Compound & Space group & System & Method & E$_f$ [eV] \\
\hline
FeBi$_2$ScO$_6$ & #146 & neutral vacant Bi site (site 1 of 2), 30-atom cell, from the pure elements & PBE & 3.65 \\